SnTiAs₂ (P-3m1, trigonal), ISPIN = 1
functional: r2SCAN+rVV10
volume: 20.4 Å³/atom

Rh₃WAs₅ (P2₁, monoclinic)
functional: r2SCAN+rVV10
volume: 16.4 Å³/atom

Hf₂O₆Te (P2₁/c, monoclinic)
functional: r2SCAN+rVV10
volume: 12.2 Å³/atom

Co₂MnW (Cmcm, orthorhombic), ISPIN = 1
functional: r2SCAN meta-GGA
volume: 11.6 Å³/atom

V₂MnS₄ (C2/m, monoclinic)
functional: r2SCAN+rVV10
volume: 17.1 Å³/atom

Rh₅Co₃ (P-6m2, hexagonal), ISPIN = 1
functional: r2SCAN meta-GGA
volume: 12.5 Å³/atom

V₂CS₂ (R-3m, rhombohedral)
functional: r2SCAN meta-GGA
volume: 14.1 Å³/atom

Nb₂TaSe₅ (P2₁/m, monoclinic)
functional: r2SCAN+rVV10
volume: 21.3 Å³/atom

Al₂Te₂S (Cc, monoclinic)
functional: r2SCAN+rVV10
volume: 28.9 Å³/atom

VTi₃Ca₃SrN₈ (P2₁/m, monoclinic)
functional: r2SCAN meta-GGA
volume: 13.5 Å³/atom

Ni₅B₃ (Pnma, orthorhombic)
functional: r2SCAN meta-GGA
volume: 8.6 Å³/atom

RuSb₂O₆ (P4₂/mnm, tetragonal)
functional: r2SCAN meta-GGA
volume: 11.7 Å³/atom